Relaxed structures from a DFT study of SiHCl2 adsorbed on Ru/Si-terminated CsCl-type RuSi(110) precovered with 16.5 Ru per nm²

They can include metastable forms and reference structures, such as a clean host or a free molecule. Learned potentials proposed many of the starting structures, and made any amorphous part.

A slab (Cl2HRu48Si33), relaxed in rev-vdW-DF2 with the first 32 atoms held:
84
Lattice="10.1525 0 0 -3.3842 9.5719 0 0 0 25" pbc="T T F"
Ru 0.846 1.196 6
Si 3.384 1.196 6
Ru 5.922 1.196 6
Si 8.46 1.196 6
Si 0 3.59 6
Ru 2.538 3.59 6
Si 5.076 3.59 6
Ru 7.614 3.59 6
Ru -0.846 5.982 6
Si 1.692 5.982 6
Ru 4.23 5.982 6
Si 6.768 5.982 6
Si -1.692 8.375 6
Ru 0.846 8.375 6
Si 3.384 8.375 6
Ru 5.922 8.375 6
Si 0 0 8.072
Ru 2.538 0 8.072
Si 5.076 0 8.072
Ru 7.614 0 8.072
Ru -0.846 2.393 8.072
Si 1.692 2.393 8.072
Ru 4.23 2.393 8.072
Si 6.768 2.393 8.072
Si -1.692 4.786 8.072
Ru 0.846 4.786 8.072
Si 3.384 4.786 8.072
Ru 5.922 4.786 8.072
Ru -2.538 7.179 8.072
Si 0 7.179 8.072
Ru 2.538 7.179 8.072
Si 5.076 7.179 8.072
Ru 0.885 1.168 10.118
Si 3.389 1.21 10.135
Ru 5.956 1.172 10.121
Si 8.467 1.209 10.133
Si 0.002 3.587 10.144
Ru 2.503 3.614 10.122
Ru 7.588 3.608 10.108
Ru -0.812 5.96 10.125
Ru 4.251 5.965 10.125
Si 6.764 5.977 10.146
Si -1.702 8.373 10.127
Ru 0.814 8.396 10.134
Si 3.378 8.366 10.133
Ru 5.886 8.4 10.126
Si 5.078 3.591 10.162
Si 1.701 5.979 10.166
Ru 4.219 2.385 12.092
Ru 9.303 2.375 12.076
Ru -2.528 7.211 12.101
Ru 2.548 7.178 12.135
Si 0.01 0.013 12.242
Si 5.078 0.007 12.218
Si 1.695 2.414 12.242
Ru 5.92 4.774 12.226
Si 8.457 4.781 12.198
Si -0.001 7.185 12.213
Si 5.087 7.16 12.221
Ru 2.534 0.025 12.27
Ru 7.596 0.003 12.255
Si 6.767 2.407 12.257
Ru 0.859 4.765 12.277
Si 3.405 4.78 12.278
Ru 5.717 1.296 14.145
Ru 7.785 3.525 14.121
Ru -0.896 6.022 14.087
Ru 0.942 8.308 14.128
Ru 5.975 8.318 14.126
Ru 0.675 1.363 14.154
Ru 2.701 3.47 14.181
Ru 4.165 6.09 14.166
Ru 8.312 1.069 14.513
Ru 1.668 5.904 14.516
Ru -1.644 8.494 14.484
Ru 3.186 0.978 14.588
Ru 6.748 5.91 14.553
Ru 3.485 8.588 14.55
Ru 5.199 3.731 14.706
Ru 0.226 3.905 14.838
Si 7.221 5.138 16.607
Cl -1.043 3.859 16.927
Cl 5.651 3.62 17.08
H 7.347 5.776 17.952

A slab (Cl2HRu48Si33), relaxed in rev-vdW-DF2 with the first 32 atoms held:
84
Lattice="10.1525 0 0 -3.3842 9.5719 0 0 0 25" pbc="T T F"
Ru 0.846 1.196 6
Si 3.384 1.196 6
Ru 5.922 1.196 6
Si 8.46 1.196 6
Si 0 3.59 6
Ru 2.538 3.59 6
Si 5.076 3.59 6
Ru 7.614 3.59 6
Ru -0.846 5.982 6
Si 1.692 5.982 6
Ru 4.23 5.982 6
Si 6.768 5.982 6
Si -1.692 8.375 6
Ru 0.846 8.375 6
Si 3.384 8.375 6
Ru 5.922 8.375 6
Si 0 0 8.072
Ru 2.538 0 8.072
Si 5.076 0 8.072
Ru 7.614 0 8.072
Ru -0.846 2.393 8.072
Si 1.692 2.393 8.072
Ru 4.23 2.393 8.072
Si 6.768 2.393 8.072
Si -1.692 4.786 8.072
Ru 0.846 4.786 8.072
Si 3.384 4.786 8.072
Ru 5.922 4.786 8.072
Ru -2.538 7.179 8.072
Si 0 7.179 8.072
Ru 2.538 7.179 8.072
Si 5.076 7.179 8.072
Ru 0.816 1.221 10.121
Si 3.382 1.189 10.126
Ru 5.897 1.217 10.116
Si 8.463 1.188 10.147
Ru 2.568 3.571 10.121
Si 5.085 3.599 10.13
Ru 7.652 3.57 10.122
Ru -0.882 6.005 10.125
Ru 4.192 6.007 10.124
Ru 0.877 8.346 10.12
Si 3.388 8.382 10.148
Ru 5.949 8.355 10.125
Si 0.007 3.598 10.151
Si 1.68 5.976 10.151
Si 6.769 5.988 10.159
Si -1.697 8.37 10.162
Ru 2.566 0.02 12.083
Ru 7.613 0.004 12.115
Ru 0.843 4.786 12.106
Ru 5.913 4.764 12.092
Si 5.078 0.007 12.228
Si 1.678 2.392 12.215
Ru 4.226 2.392 12.246
Si 6.754 2.392 12.213
Si -1.686 4.792 12.22
Si 3.377 4.791 12.198
Si 0.002 7.165 12.244
Si 5.103 7.177 12.242
Ru 9.302 2.373 12.261
Ru -2.535 7.18 12.269
Ru 2.543 7.195 12.265
Si -3.373 9.549 12.262
Ru 1.001 1.132 14.135
Ru 6.088 1.098 14.15
Ru 7.548 3.648 14.107
Ru 2.455 3.659 14.107
Ru -0.791 5.909 14.146
Ru 4.269 5.903 14.108
Ru 0.705 8.461 14.142
Ru 5.734 8.484 14.191
Ru 3.54 1.362 14.523
Ru 4.993 3.403 14.544
Ru 8.6 1.347 14.554
Ru 3.245 8.226 14.558
Ru -1.732 8.307 14.609
Ru -0.124 3.348 14.674
Ru 6.812 6.029 14.658
Ru 1.832 6.202 14.669
H 5.427 5.068 15.429
Cl 0.367 5.108 16.233
Si 6.881 7.729 16.21
Cl 6.47 8.012 18.197

A slab (Cl2HRu48Si33), relaxed in rev-vdW-DF2 with the first 32 atoms held:
84
Lattice="10.1525 0 0 -3.3842 9.5719 0 0 0 25" pbc="T T F"
Ru 0.846 1.196 6
Si 3.384 1.196 6
Ru 5.922 1.196 6
Si 8.46 1.196 6
Si 0 3.59 6
Ru 2.538 3.59 6
Si 5.076 3.59 6
Ru 7.614 3.59 6
Ru -0.846 5.982 6
Si 1.692 5.982 6
Ru 4.23 5.982 6
Si 6.768 5.982 6
Si -1.692 8.375 6
Ru 0.846 8.375 6
Si 3.384 8.375 6
Ru 5.922 8.375 6
Si 0 0 8.072
Ru 2.538 0 8.072
Si 5.076 0 8.072
Ru 7.614 0 8.072
Ru -0.846 2.393 8.072
Si 1.692 2.393 8.072
Ru 4.23 2.393 8.072
Si 6.768 2.393 8.072
Si -1.692 4.786 8.072
Ru 0.846 4.786 8.072
Si 3.384 4.786 8.072
Ru 5.922 4.786 8.072
Ru -2.538 7.179 8.072
Si 0 7.179 8.072
Ru 2.538 7.179 8.072
Si 5.076 7.179 8.072
Ru 0.87 1.181 10.121
Ru 5.949 1.174 10.128
Si 8.475 1.211 10.133
Ru 2.503 3.611 10.136
Si 5.071 3.583 10.13
Ru 7.582 3.611 10.125
Ru -0.815 5.958 10.106
Si 1.685 5.987 10.148
Ru 4.261 5.958 10.125
Si 6.779 5.989 10.131
Ru 0.823 8.392 10.121
Si 3.385 8.368 10.123
Ru 5.89 8.397 10.111
Si 3.382 1.192 10.178
Si -0.006 3.596 10.152
Si -1.686 8.376 10.155
Ru -0.834 2.411 12.118
Ru 4.236 2.408 12.137
Ru 7.604 7.145 12.074
Ru 2.574 7.216 12.104
Ru 2.544 0.005 12.235
Ru 7.653 0.026 12.237
Si 1.672 2.396 12.241
Si 6.769 2.398 12.196
Si 3.377 4.802 12.2
Si 0.002 7.205 12.242
Si -3.358 9.57 12.211
Si 1.688 9.561 12.246
Si -1.664 4.804 12.289
Ru 0.834 4.833 12.261
Ru 5.926 4.78 12.264
Si 5.101 7.205 12.258
Ru 0.754 1.225 14.142
Ru 5.857 1.27 14.123
Ru 7.711 3.455 14.128
Ru 2.641 3.551 14.116
Ru 4.128 6.024 14.133
Ru -1.011 6.212 14.22
Ru 0.903 8.323 14.159
Ru 6.169 8.297 14.156
Ru 8.352 0.956 14.538
Ru 3.381 1.197 14.53
Ru 6.666 5.805 14.529
Ru 3.511 8.483 14.461
Ru 0.057 3.65 14.597
Ru 5.217 3.757 14.559
Ru 1.665 5.881 14.553
Ru -1.431 8.781 15.046
Si 0.135 5.784 16.273
Cl -0.04 3.668 17.026
Cl -1.812 8.781 17.225
H 0.076 6.458 17.602

A slab (Cl2HRu48Si33), relaxed in rev-vdW-DF2 with the first 32 atoms held:
84
Lattice="10.1525 0 0 -3.3842 9.5719 0 0 0 25" pbc="T T F"
Ru 0.846 1.196 6
Si 3.384 1.196 6
Ru 5.922 1.196 6
Si 8.46 1.196 6
Si 0 3.59 6
Ru 2.538 3.59 6
Si 5.076 3.59 6
Ru 7.614 3.59 6
Ru -0.846 5.982 6
Si 1.692 5.982 6
Ru 4.23 5.982 6
Si 6.768 5.982 6
Si -1.692 8.375 6
Ru 0.846 8.375 6
Si 3.384 8.375 6
Ru 5.922 8.375 6
Si 0 0 8.072
Ru 2.538 0 8.072
Si 5.076 0 8.072
Ru 7.614 0 8.072
Ru -0.846 2.393 8.072
Si 1.692 2.393 8.072
Ru 4.23 2.393 8.072
Si 6.768 2.393 8.072
Si -1.692 4.786 8.072
Ru 0.846 4.786 8.072
Si 3.384 4.786 8.072
Ru 5.922 4.786 8.072
Ru -2.538 7.179 8.072
Si 0 7.179 8.072
Ru 2.538 7.179 8.072
Si 5.076 7.179 8.072
Ru 0.819 1.216 10.125
Si 3.38 1.19 10.148
Ru 5.892 1.226 10.12
Ru 2.576 3.564 10.124
Ru 7.65 3.567 10.125
Ru -0.884 6.001 10.122
Si 1.683 5.972 10.129
Ru 4.2 6.001 10.121
Si -1.695 8.383 10.147
Ru 0.871 8.355 10.116
Si 3.386 8.383 10.126
Ru 5.952 8.351 10.121
Si 8.465 1.202 10.162
Si -0.001 3.584 10.158
Si 5.089 3.596 10.151
Si 6.761 5.973 10.151
Ru 0.856 4.809 12.092
Ru 5.926 4.786 12.106
Ru -0.845 9.568 12.114
Ru 4.202 9.552 12.083
Si 1.665 2.395 12.243
Si 6.767 2.407 12.244
Si 3.391 4.781 12.198
Si 8.454 4.78 12.22
Si 0.014 7.18 12.213
Ru 2.542 7.18 12.245
Si 5.091 7.18 12.214
Si 1.691 9.565 12.228
Si 10.141 0.023 12.263
Ru 4.225 2.377 12.266
Ru 9.303 2.391 12.269
Ru -2.534 7.199 12.261
Ru 6.064 1.111 14.142
Ru 2.5 3.67 14.108
Ru 7.56 3.663 14.145
Ru -0.78 5.924 14.107
Ru 4.313 5.913 14.106
Ru 5.766 8.439 14.135
Ru 0.678 8.476 14.15
Ru 1.037 1.087 14.192
Ru 1.774 6.17 14.544
Ru 3.226 8.21 14.523
Ru 3.525 1.348 14.561
Ru 8.503 1.265 14.606
Ru -1.834 8.223 14.556
Ru 4.938 3.371 14.669
Ru -0.044 3.541 14.655
Ru 6.891 6.222 14.674
H 1.34 4.505 15.428
Si -0.114 1.844 16.211
Cl 6.402 4.463 16.234
Cl 0.286 1.569 18.202

A slab (Cl2HRu48Si33), relaxed in rev-vdW-DF2 with the first 32 atoms held:
84
Lattice="10.1525 0 0 -3.3842 9.5719 0 0 0 25" pbc="T T F"
Ru 0.846 1.196 6
Si 3.384 1.196 6
Ru 5.922 1.196 6
Si 8.46 1.196 6
Si 0 3.59 6
Ru 2.538 3.59 6
Si 5.076 3.59 6
Ru 7.614 3.59 6
Ru -0.846 5.982 6
Si 1.692 5.982 6
Ru 4.23 5.982 6
Si 6.768 5.982 6
Si -1.692 8.375 6
Ru 0.846 8.375 6
Si 3.384 8.375 6
Ru 5.922 8.375 6
Si 0 0 8.072
Ru 2.538 0 8.072
Si 5.076 0 8.072
Ru 7.614 0 8.072
Ru -0.846 2.393 8.072
Si 1.692 2.393 8.072
Ru 4.23 2.393 8.072
Si 6.768 2.393 8.072
Si -1.692 4.786 8.072
Ru 0.846 4.786 8.072
Si 3.384 4.786 8.072
Ru 5.922 4.786 8.072
Ru -2.538 7.179 8.072
Si 0 7.179 8.072
Ru 2.538 7.179 8.072
Si 5.076 7.179 8.072
Ru 0.843 1.2 10.112
Si 3.369 1.203 10.108
Ru 5.936 1.191 10.122
Si 8.455 1.177 10.135
Ru 2.517 3.603 10.121
Si 5.072 3.572 10.121
Ru 7.61 3.595 10.104
Ru -0.839 5.99 10.124
Ru 4.246 5.959 10.106
Si 6.788 5.972 10.137
Si -1.713 8.362 10.143
Ru 0.834 8.38 10.125
Si 3.398 8.354 10.147
Ru 5.926 8.371 10.114
Si -0.024 3.602 10.177
Si 1.671 5.955 10.181
Si 5.102 0.005 12.111
Ru 4.182 2.385 12.14
Ru 2.567 7.156 12.148
Ru 2.515 0.019 12.181
Ru 9.237 2.337 12.15
Si 1.709 2.438 12.216
Ru 0.788 4.76 12.219
Ru 5.897 4.754 12.155
Ru -2.533 7.17 12.167
Si 0.006 7.169 12.229
Si 5.119 7.255 12.192
Ru 4.244 9.54 12.207
Si 6.795 2.448 12.295
Si 3.351 4.802 12.265
Si 0.012 0.03 12.392
Si 8.434 4.822 12.43
Ru 5.855 1.153 14.062
Ru 4.462 6.013 14.073
Ru 0.987 8.463 14.061
Ru 0.751 1.548 14.174
Ru 2.533 3.643 14.202
Ru 6.101 8.229 14.228
Ru -0.676 6.229 14.31
Ru 3.243 1.137 14.426
Ru 5.094 3.546 14.371
Ru -0.933 3.612 14.438
Ru 6.977 5.384 14.409
Ru 8.387 1.136 14.533
Ru -1.574 8.604 14.46
Ru 3.447 8.328 14.609
Ru 1.959 6.213 14.651
Si 7.144 3.069 15.573
Ru 0.803 4.525 15.78
Cl 4.903 9.073 16.311
H 7.065 2.953 17.07
Cl 0.933 4.362 17.979

A slab (Ru48Si32), relaxed in rev-vdW-DF2 with the first 32 atoms held:
80
Lattice="10.1525 0 0 -3.3842 9.5719 0 0 0 25" pbc="T T F"
Ru 0.846 1.196 6
Si 3.384 1.196 6
Ru 5.922 1.196 6
Si 8.46 1.196 6
Si 0 3.59 6
Ru 2.538 3.59 6
Si 5.076 3.59 6
Ru 7.614 3.59 6
Ru -0.846 5.982 6
Si 1.692 5.982 6
Ru 4.23 5.982 6
Si 6.768 5.982 6
Si -1.692 8.375 6
Ru 0.846 8.375 6
Si 3.384 8.375 6
Ru 5.922 8.375 6
Si 0 0 8.072
Ru 2.538 0 8.072
Si 5.076 0 8.072
Ru 7.614 0 8.072
Ru -0.846 2.393 8.072
Si 1.692 2.393 8.072
Ru 4.23 2.393 8.072
Si 6.768 2.393 8.072
Si -1.692 4.786 8.072
Ru 0.846 4.786 8.072
Si 3.384 4.786 8.072
Ru 5.922 4.786 8.072
Ru -2.538 7.179 8.072
Si 0 7.179 8.072
Ru 2.538 7.179 8.072
Si 5.076 7.179 8.072
Ru 0.885 1.17 10.123
Si 3.389 1.203 10.138
Ru 5.961 1.17 10.124
Si 8.465 1.204 10.138
Si -0.004 3.584 10.137
Ru 2.5 3.617 10.124
Si 5.072 3.583 10.138
Ru 7.576 3.617 10.123
Ru -0.807 5.956 10.124
Si 1.697 5.989 10.138
Ru 4.269 5.956 10.123
Si 6.773 5.988 10.137
Si -1.697 8.369 10.139
Ru 0.808 8.403 10.123
Si 3.38 8.37 10.138
Ru 5.885 8.403 10.124
Ru -0.845 2.395 12.085
Ru 4.23 2.393 12.086
Ru -2.539 7.178 12.086
Ru 2.539 7.18 12.086
Si 0 0.001 12.239
Si 5.076 0 12.238
Si 1.692 2.393 12.238
Si 6.768 2.393 12.239
Si -1.692 4.786 12.238
Si 3.384 4.786 12.239
Si 0 7.178 12.239
Si 5.076 7.179 12.238
Ru 2.538 0 12.268
Ru 7.615 0.001 12.268
Ru 0.847 4.786 12.268
Ru 5.923 4.786 12.268
Ru 0.696 1.304 14.147
Ru 5.771 1.302 14.148
Ru 2.687 3.483 14.148
Ru 7.765 3.485 14.147
Ru -0.996 6.087 14.147
Ru 4.081 6.089 14.148
Ru 0.995 8.271 14.147
Ru 6.07 8.271 14.147
Ru 3.255 1.015 14.569
Ru 8.333 1.019 14.567
Ru 0.128 3.772 14.57
Ru 5.202 3.768 14.566
Ru 1.567 5.805 14.568
Ru 6.641 5.802 14.568
Ru -1.568 8.552 14.566
Ru 3.511 8.556 14.568
